Calculated properties

Q: What does PET-OMat-S (machine-learned potential) give for Heusler VFe2Si (pressure: 7.5 GPa) (remark: without LO-TO splitting)?
A: The top zone-centre optical mode is 356 cm-1.

Q: What does r2SCAN+SOC give for Mo2N in Pnnm?
A: The density of states within about 0.2 eV of the Fermi energy is 0.607 states/eV per atom.

Q: What does GGA-PBEsol give for SrY2O4 in Cmcm?
A: The elastic-constant Debye temperature TD is 460.3 K.
When SrY2O4 (Pnma) is measured, the Debye temperature is 471 K (polycrystal, from elastic constants, from room-temperature sound velocities, ultrasonic pulse-echo).

Task: estimate the AM05 result for K4Se3S in P3m1.
Answer: hole effective mass (harmonic mean over directions) 0.966 m₀ and formation energy referenced to the P63/mmc phases of KS and KSe 5.790 meV per atom

Task: estimate the PET-MAD-S 1.6 (machine-learned potential) result for RbLiTeI6 in P312.
Answer: single-crystal elastic constant C44 6.93 GPa, Poisson's ratio (Voigt–Reuss–Hill average) 0.238, polycrystalline longitudinal sound velocity 2.246 km s⁻¹, aggregate shear-wave velocity VS 1.317 km s⁻¹ and elastic-constant Debye temperature TD 120.5 K

Task: estimate the r²SCAN result for ordered Cd0.4Zn0.6S0.4Te0.6 in R3m (+2.4% equibiaxial strain in (0001)).
Answer: energy relative to the unstrained structure 9.121 meV per atom and half-trace of the in-plane stress tensor (compression negative) 2.159 GPa

Q: What does TPSS give for InGe in Fd-3m (remark: doubtful)?
A: The mean Fermi velocity ⟨vF⟩ is 10.48 10⁵ m/s.

Task: estimate the r²SCAN result for Cd3Hg3S2Se4 in P-3m1.
Answer: density of states within about 0.4 eV of the Fermi energy 0.316 states/eV per atom